With r2SCAN+rVV10, we obtain for Li5InTe3 (lithium indium telluride) [P-3m1] an E_form of -1.0 eV per atom.
Calculations on AlTiO3 (aluminum titanium oxide) [R-3] with DFT (r2SCAN) yield a computed minimum direct energy gap of 0.44 eV.
As measured, GeS (Pnma) has a cohesive energy of 715 kJ/mol, or 3.71 eV per atom (heats of formation). As measured, GeS (amorphous) has a density of 3.31 g/cm³. With r2SCAN+rVV10, we obtain for GeS [Pbcn] a D_calc of 3.90 g/cm^3, an E_hull (compound itself excluded from the hull) of 62 meV/atom and a cohesive energy of 3.81 eV per atom.
With r2SCAN+rVV10, we obtain for a (0001)-oriented surface of Bi7Se11 (bismuth selenide) [R-3m] a surface energy of 0.1 J/m².
With DFT (r2SCAN), we obtain for orthorhombic GePt a net magnetization of 0.0 μB per atom.
With a search for surface states (r2SCAN), we obtain for CaScAl3O7 [P21/c] (remark: may differ on a face or cut of like energy) a computed intrusion of empty surface bands into the bulk gap of 0.04 eV, a computed energy by which filled surface states extend into the bandgap of 0.00 eV and a computed portion of the bandgap spanned by surface states of 0.04 eV.
Calculations on a (013)-oriented surface of C2O7S [P2_1] with r2SCAN+rVV10 yield a surface energy of 0.1 J/m².
With DFT (r2SCAN), we obtain for Ni4IrPd3 [P4/mmm] a compression modulus of 204 GPa.